Computed values

r2SCAN+rVV10//rev-vdW-DF2 predicts that an adlayer of IrCp on Ir(111) (1.03 nm² cell) (remark: not checked against measurements) has an E_f per adsorbate at 1.0 nm⁻² (average, referenced to Ir(s), CH₄(g) and H₂(g)) of 5.41 eV, an E_f per adsorbate at 1.9 nm⁻² (average, referenced to Ir(s), CH₄(g) and H₂(g)) of 5.59 eV, an E_f per adsorbate at 2.9 nm⁻² (average, referenced to Ir(s), CH₄(g) and H₂(g)) of 5.68 eV and an E_f per adsorbate at 3.9 nm⁻² (average, referenced to Ir(s), CH₄(g) and H₂(g)) of 5.81 eV.
B3LYP-D4/C-PCM gives the aqueous-phase H₂O₂ oxidation of the Ge-Ge bond in a Ge(GeH₃)(SiH₃)(OH)-GeH₃ cluster representing SiGe (3 further explicit waters, etchant at 1 mol/L, multistep oxidation) (remark: this method missed its lab check; ωB97M-V's barriers for Ge and SiGe are far above those from measured etch rates) a free energy rise between the two structures that determine the ωB97M-V barrier (25 °C) of 139.5 kJ mol⁻¹.
r²SCAN gives RuAl [Pm3̄m, cubic] (in shear on (110) along [001], other stresses relaxed) (remark: run without spin, though a magnetic state lies lower at the highest stress) a separation of the ruthenium–aluminum neighbours most extended by the load when sheared to 0% strain of 2.582 angstrom, a separation of the ruthenium–aluminum neighbours most extended by the load when sheared to 1.4% strain of 2.599 angstrom, a separation of the ruthenium–aluminum neighbours most extended by the load when sheared to 3.5% strain of 2.628 angstrom, a separation of the ruthenium–aluminum neighbours most extended by the load when sheared to 7% strain of 2.680 angstrom, a separation of the ruthenium–aluminum neighbours most extended by the load when sheared to 10.5% strain of 2.737 angstrom and a separation of the ruthenium–aluminum neighbours most extended by the load when sheared to 14% strain of 2.799 angstrom.
r2SCAN+rVV10 gives Mo(NMe2)4 adsorbed on bare Mo(110) (coverage 0.89 per nm², intact) (remark: partly dissociated, with a bond stretched by over 18%) an E_def(surface) of 0.49 eV, a deformation energy of the adsorbate of 5.73 eV, an adsorbate-slab interaction energy, excluding deformation energies of -10.50 eV and a non-local dispersion part of the adsorption energy of -1.49 eV.
PBE0-D3(BJ)//ωB97X-D3(BJ) gives the gas-phase reaction MoOCl4 + cyclo[OSiH2OSiH2] → MoO(OSiH2OSiH2Cl)Cl3 (second reactant: a molecular model of a siloxane ring of two Si; surface modeled: silica) (remark: not checked against measurements) an activation enthalpy ΔH‡ at 298 K for the singlet pathway from isolated reactants of -28.9 kJ mol⁻¹.
r²SCAN gives wurtzite GaN with 16.7% B on the cation sublattice ((0001) film at -1% biaxial strain, one quasi-random Ga40B8N48 cell) (remark: not checked against measurements) a static dielectric constant perpendicular to c at fixed strain of 9.64 and a static k value along c at fixed strain of 11.58.
LAK on r2SCAN geometries predicts that an O atom (bonded to 4 Zn; 3.74 Å from the defect) at an O vacancy (charge +2; the missing O was bonded to 2 Ga and 1 Zn; nearest metals Zn at 2.6 Å, Ga at 3.0 Å, Zn at 3.1 Å, Ga at 3.1 Å and In at 3.1 Å) in non-crystalline In–Ga–Zn oxide with [In]:[Ga]:[Zn] = 1:1:4 (remark: such values missed their lab check; a learned potential made the glass; includes a lasting rearrangement of the glass) has a ¹⁷O C_Q of -1.43 MHz.
harmonic transition-state theory on optB88-vdW//rev-vdW-DF2 gives the reaction Si3H8* + Br* → SiH3SiH2SiH2* + HBr* on Si-terminated ZrSi2(021) (axes c < a < b) (remark: the same calculation in rev-vdW-DF2 missed its lab check on barriers) a log₁₀(k_−1/s⁻¹), reverse step, per site with θ = 1 for each reacting adsorbate, T = 300 °C of 3.5.
scalar-relativistic r2SCAN predicts that a pair of neutral Br and Sn atoms in vacuum (lowest electronic state found, spin-unrestricted) has a total spin squared ⟨S²⟩ at an interatomic distance of 2.2 Å of 0.76.
DLPNO-CCSD(T)/CBS//B3LYP-D4 plus ωB97M-V/SMD solvation gives the reaction of H₂O with SiH₃Br in water to give HBr and SiH₃(OH) (undissociated molecules at 1 mol/L in pure water, no explicit solvent) (remark: checked against only a few measurements) a Gibbs free energy change for the reaction at 25 °C of 6.7 kJ mol⁻¹.
ωB97M-V//ωB97X-D3(BJ) gives the gas-phase oxidative-addition pathway from RhCl(PF₃)₂ + CH₃OH to RhH(CH₃O)Cl(PF₃)₂ a ratio of the Eckart tunneling-corrected to the uncorrected rate constant for the highest TS at 100 °C of 2.1, a ratio of the Eckart tunneling-corrected to the uncorrected rate constant for the highest TS at 200 °C of 1.6, a ratio of the Eckart tunneling-corrected to the uncorrected rate constant for the highest TS at 300 °C of 1.4 and a ratio of the Eckart tunneling-corrected to the uncorrected rate constant for the highest TS at 400 °C of 1.3.
RPBE + transition-state theory with a kT/h prefactor predicts that a dangling bond on an As atom back-bonded to two Ga atoms close to the As-terminated GaAs(001)/Al₂O₃ interface (0.7 Å into the GaAs from interface 1, the upper As-terminated (001) face of GaAs against Al2O3, total charge 0, reaction: As-H → bare As + H in a nearby bond) (remark: one path at one site in one model; the bonds that change differ from those named; not checked against measurements) has a log10 of the ZPE-corrected forward rate constant in s⁻¹ at 125 °C of -4.4, a log10 of the ZPE-corrected forward rate constant in s⁻¹ at 400 °C of 2.9, a base-10 logarithm of the reverse rate constant (s⁻¹) including zero-point energy at 125 °C of 8.6 and a base-10 logarithm of the reverse rate constant (s⁻¹) including zero-point energy at 400 °C of 10.6.
ωB97X-D3(BJ) gives the transition state of the gas-phase reaction RuCp2 + SiH(NH2)3 → RuHCp + Si(NH2)3(cyclo[CHCHCHCHCH]) (singlet path; second reactant: a molecular model of a hydride on nitride; surface modeled: silicon nitride) (remark: another of the model's groups binds in the highest saddle, which may lie too low) an interatomic distance R(Si-C) of the incipient bond of 2.30 angstrom and a BO_Mayer(Si–C) of the forming bond of 0.48.
scalar-relativistic CCSD(T) predicts that a pair of neutral Nb and Hf atoms in vacuum (lowest electronic state found, head-on collision, by centre-of-mass energy) (remark: not checked against measurements; lacks spin-orbit coupling, which matters here) has a r_min at 10 eV of 1.570 angstrom and a r_min at 30 eV of 1.391 angstrom.
transition-state theory on RPBE//r2SCAN+rVV10 predicts that the reaction I* + H* → HI(g) (recombinative desorption) at the two atoms of one dimer (Ge-I and Ge-H) on Si(001)-(2×1) with no spectator adsorbates around the reaction site (2.36 nm² cell) (remark: r2SCAN+rVV10 missed its lab check on barriers; the products lie above the transition state) has a log10(k/s⁻¹) at 400 °C of 2.8, a log10(k/s⁻¹) at 600 °C of 5.3, a log10(k/s⁻¹) at 800 °C of 6.8 and a log10(k/s⁻¹) at 1000 °C of 7.9.
r2SCAN+rVV10 predicts that wurtzite AlN with Mg on 16.7% of the cation sites and Zr on 16.7% of the cation sites ((0001) film at +3% biaxial strain, one quasi-random Al32Mg8Zr8N48 cell, single domain) has an e33 (clamped-ion) of -0.26 C/m², an internal-strain term of e33 of 3.67 C/m² and a clamped-ion elastic constant C33 of 345 GPa.